DFT results

formula; system; functional; remark; emission width at 0 K (hole capture at charge 0) [eV]
monoclinic hafnium dioxide; F at the O position neighboring an O-site vacancy (F_O–V_O), on O bonded to 4 Hf at 2.20 Å on average and O bonded to 3 Hf at 2.08 Å on average, magnetization 0 μB per cell at charge +1 and 1 μB per cell at charge 0; DD-r²SCAN; "the host also self-traps holes; such values missed their lab check"; 0.48